Calculated properties

Task: estimate the EAM (force field) result for Fe3Co3NiPd2 (space group P31m).
Answer: Voigt–Reuss–Hill shear modulus 47.66 GPa, E_VRH 129.6 GPa, largest normal-mode wavenumber at the simulation cell's Brillouin-zone center 262.5 cm-1 and FeCoPd–FeCoNi mixing energy (P3m1 endmembers as reference) 6.513 meV/atom

Q: What does PET-OMAD-S (machine-learned potential) give for In2GaAlSb4 (space group P-42m)?
A: The Voigt–Reuss–Hill shear modulus is 23.22 GPa, the E_VRH is 59.20 GPa, the stiffness matrix element C11 is 63.74 GPa, the stiffness matrix element C12 is 33.03 GPa, the stiffness matrix element C13 is 33.98 GPa and the stiffness matrix element C33 is 65.21 GPa.

Q: What does PET-OMAD-S (machine-learned potential) give for ordered PbTe0.5S0.5 (space group P4/mmm)?
A: The Voigt–Reuss–Hill shear modulus is 22.80 GPa, the E_VRH is 58.91 GPa, the PbS–PbTe mixing energy (Fm-3m endmembers as reference) is 78.69 meV/atom, the VRH Poisson's ratio is 0.292, the longitudinal sound speed in the polycrystalline material is 3.123 km s⁻¹ and the transverse acoustic velocity vT in polycrystalline form is 1.693 km s⁻¹.

Task: estimate the GGA-PBEsol result for InGaAl2O6 (space group R3).
Answer: Voigt–Reuss–Hill shear modulus 101.3 GPa, E_VRH 262.0 GPa, largest normal-mode wavenumber at the simulation cell's Brillouin-zone center 677.9 cm-1, InAlO3–GaAlO3 mixing energy (R32 endmembers as reference) 3.790 meV/atom, VRH Poisson's ratio 0.293 and longitudinal sound speed in the polycrystalline material 7.813 km s⁻¹

Q: What does SevenNet-0 (machine-learned potential) give for BaSrF2I2 (space group P21/m)?
A: The Voigt–Reuss–Hill shear modulus is 6.30 GPa and the E_VRH is 16.79 GPa.

Task: estimate the GGA-PBE result for Ba4HfZrSn2O12 (space group I4/mmm).
Answer: Voigt–Reuss–Hill shear modulus 92.87 GPa, E_VRH 229.5 GPa and largest normal-mode wavenumber at the simulation cell's Brillouin-zone center 763.4 cm-1

Q: What does PET-OMat-S (machine-learned potential) give for Pb3CdSe2Te2 (space group R3m)?
A: The Voigt–Reuss–Hill shear modulus is 13.75 GPa, the E_VRH is 37.29 GPa, the stiffness matrix element C11 is 60.16 GPa, the stiffness matrix element C12 is 37.24 GPa, the stiffness matrix element C13 is 34.23 GPa and the stiffness matrix element C33 is 56.29 GPa.

Task: estimate the PET-MAD-S 1.6 (machine-learned potential) result for SnSi9Ge2 (space group Fmm2).
Answer: Voigt–Reuss–Hill shear modulus 39.33 GPa, E_VRH 100.1 GPa, largest normal-mode wavenumber at the simulation cell's Brillouin-zone center 481.3 cm-1, SnSi3–Si3Ge mixing energy (Fmm2 endmembers as reference) 4.296 meV/atom, VRH Poisson's ratio 0.273 and calculated Vickers hardness (empirical relation) 5.938 GPa

Q: What does PET-OMat-S (machine-learned potential) give for W5Mo2 (space group C2/m)?
A: The Voigt–Reuss–Hill shear modulus is 136.0 GPa, the E_VRH is 351.4 GPa, the VRH Poisson's ratio is 0.292, the longitudinal sound speed in the polycrystalline material is 5.309 km s⁻¹, the transverse acoustic velocity vT in polycrystalline form is 2.879 km s⁻¹ and the elastic-constant Debye temperature TD is 379.1 K.

Q: What does PET-MAD-S 1.6 (machine-learned potential) give for HfZr2N3 (space group I4/mmm)?
A: The Voigt–Reuss–Hill shear modulus is 134.3 GPa, the E_VRH is 333.0 GPa, the stiffness matrix element C11 is 382.5 GPa, the stiffness matrix element C12 is 183.6 GPa, the stiffness matrix element C13 is 78.89 GPa and the stiffness matrix element C33 is 473.2 GPa.

Q: What does GGA-PBE give for beta-AlH3?
A: The Voigt–Reuss–Hill shear modulus is 31.97 GPa, the E_VRH is 73.06 GPa, the stiffness matrix element C11 is 69.66 GPa, the stiffness matrix element C12 is 16.25 GPa and the stiffness matrix element C44 is 36.06 GPa.

Q: What does SevenNet-l3i5 (machine-learned potential) give for Ni4Pt2Si3 (space group Amm2)?
A: The Voigt–Reuss–Hill shear modulus is 38.35 GPa, the E_VRH is 107.0 GPa, the largest normal-mode wavenumber at the simulation cell's Brillouin-zone center is 424.9 cm-1, the VRH Poisson's ratio is 0.396, the longitudinal sound speed in the polycrystalline material is 4.681 km s⁻¹ and the transverse acoustic velocity vT in polycrystalline form is 1.944 km s⁻¹.